Compound & System & Method & Remark & Infrared intensity per cell for polarization perpendicular to the surface [km/mol] \\
\hline
β-phase Si₃N₄ (0001) surface with areal densities of 6.0 NH₂/nm² and 6.0 NH/nm² & band of the wag of NH2 bonded to Hf and Si (the lower in wavenumber of 2 such; one mode per cell) at the reacting site before the step N-HfCl(NH2)2* + NH3 → N-Hf(NH2)3* + HCl (earlier: HfCl4 binds at N-H and loses Cl as HCl, then NH3 replaces the grafted group's Cl with NH2, releasing HCl (twice)), lateral cell size 1.5 nm² & PBEsol & not checked against measurements & 5.5 \\
α-cristobalite SiO₂(101) with a single-silanol density of 4.9 nm⁻² & band of the Mo-O stretch of O bonded to Mo and Si (mixed with the Si-O stretch of O bonded to Mo and Si; one mode per cell) at the reacting site before the step O-MoCl4* + N2H4 → O-MoCl3(NHNH2)* + HCl (earlier: MoCl5 binds at O-H and loses Cl as HCl), lateral cell size 1.6 nm² & rev-vdW-DF2 & not checked against measurements & 480 \\
amorphous InGaZnO₄ with a surface OH density of 6.9 nm⁻² & band of the bend of OH bonded to two Zn (one mode per cell) at the reacting site before the step O-H* + AlMe3 → O-AlMe2* + CH4, lateral cell size 1.2 nm² & PBEsol & not checked against measurements; one small patch, and a learned potential made the glass & 0.9 \\
Si(001)-2×1 with adsorbed H on all spectator sites & band of the Si-O stretch of OH bonded to Si (mixed with the bend of OH bonded to Si; motion of the slab's own bonds; the lower in wavenumber of 2 such; one mode per cell) at the reacting site after the step H2O(g) → OH* + H* (at the two atoms of one dimer (bare Si and bare Ge)), lateral cell size 2.4 nm² & r2SCAN+rVV10 & not checked against measurements; the product may have lower forms & 93 \\
NH₂/H-terminated AlN(101̄0) (one NH₂ on each surface Al, one H on each surface N) & band of the Al-N stretch of NH bonded to Al and Hf (one mode per cell) at the reacting site after the step N-H* + Hf(NMe2)4 → N-Hf(NMe2)3* + HNMe2, lateral cell size 0.9 nm² & PBEsol & not checked against measurements; the product may have lower forms & 3.3 \\